Simulation summary

When As on Ge's site next to a vacancy of Ge in rutile GeO2 (space group P42/mnm) (charge -2, spin 1/2, about C1 symmetry, nucleus: As with 6 O at 1.71 to 1.93 Å, part of the defect, 4.41 Å from the atom with the most spin) is calculated with r2SCAN on HSE06 geometries, the quadrupole coupling eQVzz/h of ⁷⁵As is 72.1 MHz and the net spin on the atom (in its Voronoi cell) is 0.000 electrons.

When the As-N pair (As$_{C}$–N$_{C}$) in diamond (carbon) (charge +1, spin 1/2, about Cs symmetry, nucleus: As with 1 N at 1.71 Å and 3 C at 1.77 to 1.78 Å, part of the defect, 2.71 Å from the atom with the most spin) is calculated with r2SCAN on HSE06 geometries, the quadrupole coupling eQVzz/h of ⁷⁵As is 110 MHz and the net spin on the atom (in its Voronoi cell) is 0.004 electrons.